Ga6ScAlO12 (gallium scandium aluminum oxide) [R-3] by DFT-HSE06 => calculated electronic band gap 4.71 eV
PbO (lead oxide) [I4/m], shear strain of +1.2% between the [100] and [001] directions by DFT-HSE06 (remark: doubtful: the k-points may have missed a band edge, or a crossing of bands) => calculated electronic band gap 2.09 eV; vs experimental value: unstrained PbO (α-PbO litharge, tetragonal, P4/nmm): band gap 1.92 eV